Calculated properties

With DFT (r2SCAN), we obtain for substitutional zinc (Zn_Hf) near the interface in an amorphous HfO2-on-InGa3Zn2O8 stack, both layers amorphous (1.7 Å from interface 1 into the amorphous HfO2 layer, 6 O neighbours, Fermi level at the valence-band maximum of amorphous InGa3Zn2O8, elemental references hcp Zn and hcp Hf) (remark: one site in one model; not converged with the cell's size; not checked against measurements) a formation energy, charge state -1 of 10.20 eV and a formation energy, charge state -2 of 11.10 eV.
Calculations on interstitial Si near the interface of HfO2/SiO2 on Si(001) (2.5 Å into the amorphous HfO2 from interface 2, the first interface of SiO2 with HfO2, bonded to 1 Hf + 3 O at charge +2, bonded to 1 Hf + 3 O at charge 0, Fermi level at the VBM of Si, against Si) with HISS (remark: one site in one model; not converged with the cell's size; not checked against measurements) yield a formation energy, charge state 0 of 2.16 eV.
Calculations on the gas-phase conversion of WO(NH2)Cl3 to WO(NH2)2Cl2 via protonolysis by NH3 with release of HCl with PBE0-D3(BJ) on a saddle from the learned potential OrbMol-v2 (remark: not checked against measurements; DFT didn't confirm this saddle) yield an electronic energy of the singlet transition state relative to the separated reactants of 7.8 kJ mol⁻¹.
With DFT (r2SCAN), we obtain for a Zn atom (bonded to 4 O; 3.18 Å from the defect) at interstitial H (charge -1; as H on metal; nearest metals Zn at 1.6 Å, Ga at 2.9 Å, Zn at 3.0 Å, Zn at 3.2 Å and Ga at 3.4 Å) in amorphous Ga-Zn oxide (Ga:Zn = 1:2) (remark: not checked against measurements; a learned potential made the glass; usually not the lowest form at this charge; without the cell's charged background, about 0.2 eV higher per unit of positive charge; with the core hole its sign may differ) an initial-state Zn 1s core-level shift (CLS) from the mean Zn binding energy in the defect-free film of -0.41 eV and an initial-state chemical shift of the Zn 1s XPS binding energy from the same atom's defect-free value of -0.28 eV.
Calculations on the reaction Al-N + H2 → Al-H + H-N of one molecule with one Al-N bond in amorphous Al3O3N (at one 1.85 Å bond picked as typical, with the attacked Al bonded to 2 O and 2 N, and the leaving N to 4 Al at angles of 85°, 107° and 125° to the bond) with PBE0-D3(BJ) on r²SCAN+rVV10 geometries (remark: a learned potential made the glass; the attacked bond doesn't fully break) yield a calculated Eg (Γ point, TS) of 5.46 eV and a calculated HOMO–LUMO gap of the product cell at Γ of 5.42 eV.
With ωB97M-V/SMD//B3LYP-D4, we obtain for the aqueous oxidation of the Si-B bond of SiF3-BH3⁻ (a cluster model of boron-doped silicon) by peracetic acid (stepwise oxidative pathway, 1 M etchant, 3 added explicit waters) (remark: this method missed its lab check; in ωB97M-V/SMD it lies below a neighboring minimum, so is no barrier from that side) a Gibbs free energy of the first transition state (Si-O bond formation and 2 H transfers) relative to the separated reactants at 25 °C of 93.8 kJ mol⁻¹.
With HSE06 (relaxed in HSE06), we obtain for interstitial O in amorphous In-Ga-Zn oxide (In:Ga:Zn = 2:1:2) (remark: a learned potential made the glass; not checked against measurements; it may sooner change its charge at some sites; a lower hop is often missed) a standard deviation over sites of the lowest single-hop barrier (charge -2, the spare oxide ion moves on) of 0.25 eV.
With RPBE, we obtain for diffusion of the interstitial F along the (112)[1-10] symmetric tilt grain boundary in C11b MoSi2 (remark: not checked against measurements; some host atoms leave their sites in the lowest form) an activation energy for migration along [1-10] of 1.45 eV.
With PBEsol on r²SCAN geometries, we obtain for an interstitial Co atom in hydrogenated amorphous carbon (a-C:H) containing 36 at.% H (mean over the most stable site of each cell) (remark: not checked against measurements; the glass is a bond-switching model; charge or spin leaves the guest in some cells; this method may prefer other sites) a (1+/0) defect level above the top of the valence band of 0.41 eV.
Calculations on Nb at the Hf position neighboring In at the Hf position (NbHf–InHf) in monoclinic HfO2 (charge +1, spin 1/2, about C1 symmetry, nucleus: Hf with 7 O at 2.04 to 2.20 Å, 2.14 Å from the atom with the most spin) with hybrid DFT (HSE06) yield a Voronoi spin population of the atom of -0.013 electrons, a s contribution to the site's PAW-sphere spin magnetisation of -0.001 electrons, a p-projected spin magnetization within the atom's PAW sphere of -0.001 electrons and a d-orbital spin population in the atom's PAW sphere of -0.014 electrons.
Calculations on the reaction Al(EtCp)Cl2* → AlCl2* + (EtCp)* on Al-terminated NiAl(100) with rev-vdW-DF2 (remark: this method missed its lab check) yield an Ea,app (from the gas-phase reactant) of -3.28 eV.
Calculations on an In atom (bonded to 4 O; 3.25 Å from the defect) at an O vacancy holding one H (charge -1; as H on metal; the missing O was bonded to 3 In and 1 Ga; nearest metals In at 1.9 Å, Ga at 2.1 Å, In at 2.1 Å, In at 2.6 Å and In at 3.3 Å) in amorphous indium-gallium oxide (2:1 In:Ga) with DFT (r2SCAN) (remark: not checked against measurements; a learned potential made the glass; the structure isn't a minimum in HSE06; it may ionize in a larger cell; metals trap two of the electrons, and in HSE06 such forms are almost never as stable as charge +1; without the cell's charged background, about 0.2 eV higher per unit of positive charge; with the core hole its sign may differ) yield an initial-state In 1s core-level shift (CLS) from the mean In binding energy in the defect-free film of 0.56 eV and an initial-state chemical shift of the In 1s XPS binding energy from the same atom's defect-free value of 0.26 eV.
With PBE0-D3(BJ)//ωB97X-D3(BJ), we obtain for the reactant complex of the gas-phase reaction MoCp2 + SiH(OSiH3)3 → MoH(Si(OSiH3)3)Cp2 (triplet; second reactant: a molecular model of a hydride; surface modeled: silica) (remark: not checked against measurements) a ΔH(298 K) relative to separated reactants of -25.2 kJ mol⁻¹.
With PBE0-D4//rev-vdW-DF2, we obtain for the sublimation 1/2 La2(C5H4Me)4(OiPr)2(s) → LaC15H21O(g) (hypothetical molecular crystal built by substitution into the Y analogue's structure, P21/c, 2 f.u. per primitive cell) (remark: the same calculation in rev-vdW-DF2 missed its lab check on differences between like compounds) a sublimation energy excluding zero-point and thermal contributions of 183.9 kJ mol⁻¹ and a sublimation enthalpy at 298 K, estimated as the static lattice energy magnitude minus 2RT of 179.0 kJ mol⁻¹.
Calculations on an ordered monolayer of the carboxylic acid C19H38O2 (R-COOH → RCOO* + ½ H2, R = octadecyl) on pristine (0001) facet of Re (molecular coverage 4.36 nm⁻², 2 per periodic cell) with r²SCAN+rVV10 on rev-vdW-DF2 geometries (remark: this kind of calculation missed its lab check; such changes were mostly too negative) yield a work function change upon coating of -1.79 eV.
Calculations on Mg at the Al position neighboring La at the Al position (MgAl–LaAl) in alpha-Al2O3 (charge 0, spin 1/2, about C1 symmetry, nucleus: Al with 6 O at 1.85 to 1.97 Å, 1.86 Å from the atom with the most spin) with hybrid DFT (HSE06) (remark: the isotropic part lacks core polarization) yield a ²⁷Al isotropic hyperfine coupling constant of -11.7 MHz and a b(²⁷Al) = (A∥ − A_iso)/2 of 0.72 MHz.
Calculations on the O vacancy neighboring Al at the Ge position (VO–AlGe) in α-quartz GeO2 (lowest-energy structure taken separately for each charge) with DD-r²SCAN (remark: not checked against measurements) yield a V_rel (q = +1, EF = VBM) of -11.9 Å3, a charge-state +1 relaxation volume, Fermi level pinned to the conduction band edge of -4.3 Å3, a strain derivative of the defect formation energy, dE_f/dε, for biaxial tension in the (001) plane, q = +1, EF at the VBM of 73 meV/%, a strain derivative of the defect formation energy for uniaxial stress along [100] (tensile strain positive), charge state +1, EF at the VBM, minimum over defect orientations of -72 meV/% and an upper limit over orientations of the formation energy vs. tensile strain slope, uniaxial stress along [100], charge +1, Fermi energy at the valence band edge of 95 meV/%.
Calculations on the product complex of the gas-phase protolysis RuCp2 + PH3 → Ru(PH2)Cp + CpH (singlet state) with PW6B95-D3(BJ)//ωB97X-D3(BJ) (remark: not checked against measurements) yield a ΔH(298 K) relative to separated reactants of 82.7 kJ mol⁻¹.
Calculations on the band of the bend of CH bonded to two C and Ir (mixed with the C-C stretch of CH2 bonded to two C; the 5th highest in wavenumber of 8 such; 2 modes per cell) at the reacting site after the step O-H* + Ir(EtCp)(cod) → O-Ir(cod)* + EtCpH (cod = 1,5-cyclooctadiene) on (101)-oriented alpha-cristobalite SiO2 with 4.9 Q3 Si-OH surface sites per nm² (cell area 1.6 nm²) with r²SCAN+rVV10 (remark: not checked against measurements; the product may have lower forms) yield an out-of-plane IR intensity per cell of 0.6 km/mol.
With r²SCAN on r²SCAN+rVV10 geometries, we obtain for a surface Zr atom (bonded to 5 O, and to I of the adsorbate; 0.8 Å below the adsorbate-free surface's top heavy atom) beside reacted TiI4 (split into I3Ti (on O and Zr) and I (on Zr)) on clean m-ZrO2(-111) (adsorbed at a surface density of 0.75 × 10¹⁴ per cm²) (remark: other products may be lower) a ground-state Bader charge of Zr of 2.58 e and a Bader charge of Zr with the core hole (hole charge included) of 2.61 e.
Calculations on the reaction GeCl2(g) + Cl* → GeCl3* (insertion in a surface bond) at a surface Ge atom on Ge(110)-Cl surface (1.36 nm² surface cell) with ωB97M-V//r²SCAN+rVV10 with a CCSD(T) cluster correction (remark: not checked against measurements; includes the strain of a crowded layer) yield an activation energy from the adsorbed state of 1.29 eV, a transition-state energy relative to the separated reactants of 0.85 eV, an Ea,rev of 0.28 eV and an energetic span δE, max(Ej − Ei) with state j after state i of 1.29 eV.
With B3LYP-D4/C-PCM, we obtain for the second transition state in the aqueous cleavage of the Si-Si bond of SiH(OSiH3)2-SiH3 (a cluster model of silicon's native oxide) by water (helped by NH3) (3 further explicit waters, etchant at 1 mol/L, associative path; at this point: Si-Si breaks) a Si–Si distance to the leaving group of 2.988 Å and an imag. freq. (abs. value) of 127 cm⁻¹.
Calculations on interstitial Li neighboring a substitutional Al atom (Li_i–Al_Si) in Si (0 charge state, C_3v configuration) with DFT (r2SCAN) yield a bond length r(Li–Al) at the defect centre (64-site cell, one-point Brillouin-zone sampling) of 2.437 Å, a ⟨d(Al–Si)⟩ (defect Al, 4 neighbors, 64-site cell, 1 k-point) of 2.434 Å and a total spin moment m_spin of 0 μ_B.
Calculations on the P vacancy neighboring Te at the P position (VP–TeP) in GaP (gallium phosphide) (charge 0, atom: Ga with 2 P at 2.40 Å, 1 Ga at 2.61 Å and 1 Te at 2.99 Å, 1.9 Å from the defect) with PBEsol ΔSCF on r²SCAN geometries (remark: such values missed their lab check, which had only other elements; one k-point can split like atoms by about 0.3 eV) yield a Ga 2p binding energy shift with respect to the pristine bulk of -0.03 eV.